DFT results

r²SCAN run on U2Fe2Sn in #127, (1 0 0) surface plane, 10.8 Å thin film finished: DOS near EF (about ±0.2 eV) = 1.379 states/eV per atom
HSE12 run on HfS2Br2 in #12, two-dimensional (2D) nanosheet, 1-layer finished: conduction band minimum below the vacuum level = 3.88 eV